Task: estimate the DFT-PBEsol result for InBiTe2 in No. 160.
Answer: formation energy -0.19 eV per atom